Computed values

Q: What does r2SCAN+rVV10 give for Cr-site Ta in cubic Laves phase TiCr$_2$ (1 in 16)?
A: The average DOS within approximately ±0.4 eV of the Fermi level is 0.657 states/eV per atom.

Q: What does r2SCAN give for Ga$_2$AlAsTe$_3$(010) [Cm, no. 8] (8.2 Å film)?
A: The surface energy per unit area is 0.35 J/m².